Compound, Symmetry, System, Theory, Remark, Result
"Ge(100)-(2×1), with one H on each dimer atom, after replacing 3.1 H per nm² by Cl", -, "removal of one surface atom as GeCl(g), 1.28 nm² cell", RPBE//r2SCAN+rVV10, not checked against measurements; an upper bound, "E_rem, lowest value among the sites found, any ligands sourced from the surface 3.67 eV"
the aqueous cleavage of the Si-H bond of SiF3-H by NH2O⁻, -, "3 further explicit waters, etchant at 1 mol/L, associative path", ωB97M-V/SMD//B3LYP-D4, this method missed its lab check, "Gibbs energy of the fourth transition state relative to the separated reactants (Si-H breaks and H transfer, 25 °C) -37.4 kJ/mol; product-complex free energy at 25 °C, referenced to the free reactants -156.3 kJ/mol"
N1 W1, Pm-3m, "Cl bound to the N vacancy, Cl neighbouring 4 W and 8 N, vacancy creation included, Cl from HCl precursor giving off H2, N removed to its elemental phase", r2SCAN+rVV10 on rescaled r2SCAN geometries, not checked against measurements, E_sol (no ZPE) 3.92 eV; dissolution energy with r2SCAN zero-point correction 3.93 eV
As1 B1, F-43m, "Fe_B substitutional defect at a 90° Shockley partial with B core, Burgers vector 1/6⟨112⟩, line along ⟨110⟩, glide plane (111), core structure: glide set, with the double-period reconstruction, one defect per 13.5 Å of line", r²SCAN, this method missed its lab check in Si; the clean dislocation would itself be charged, "E_b to the dislocation (E_b > 0 attractive), E_F at midgap, q_core = 0, q_bulk = -1 1.36 eV"
amorphous In-Zn-O with In:Zn = 2:1, -, "In atom (bonded to 6 O; 3.94 Å from the defect) at an O vacancy holding one H (charge +1; as H on metal; the missing O was bonded to 3 In and 1 Zn; nearest metals In at 2.1 Å, In at 2.2 Å, In at 2.5 Å, Zn at 2.7 Å and In at 3.6 Å)", HSE06 on r2SCAN geometries, "such values missed their lab check, which had only other elements; a learned potential made the glass; includes a lasting rearrangement of the glass", ¹¹⁵In quadrupole coupling C_Q (eQV_zz/h) 190 MHz
a-InGaZnO (In:Ga:Zn = 5:1:6), -, "O atom (bonded to 4 Zn; 2.90 Å from the defect) at an O vacancy with one H 3.7 Å away (charge -1; as H on metal; the missing O was bonded to 2 In and 2 Zn; the metals nearest to the vacant site are Zn at 1.8 Å, In at 2.0 Å, Zn at 2.3 Å, In at 2.7 Å and In at 3.4 Å)", r²SCAN, "such values missed their lab check; a learned potential made the glass; it may ionize in a larger cell; metals trap two of the electrons, and in HSE06 such forms are almost never as stable as charge +1; the sign means little, as η is near 1", ¹⁷O NMR quadrupolar coupling parameter C_Q 2.43 MHz; electric field gradient asymmetry parameter 0.93
N6 Ta5, P6_3/mcm, "O bound to the N vacancy, O neighbouring 5 Ta and 1 N, vacancy creation included, O from H2O precursor giving off H2, N removed to its elemental phase", RPBE on rescaled r2SCAN geometries, "not checked against measurements; the real crystal is probably full of vacancies, unlike this ideal one", E_sol (no ZPE) 1.23 eV; dissolution energy with r2SCAN zero-point correction 1.02 eV
initially clean Nb(110) after adsorption of 6.5 F atoms per nm², -, "reaction HF(g) → F(surface) + 1/2 H2(g), 0.92 nm² supercell", r2SCAN+rVV10, this method missed its lab check, average ΔE of reaction over the coverage range from zero to the present coverage -2.36 eV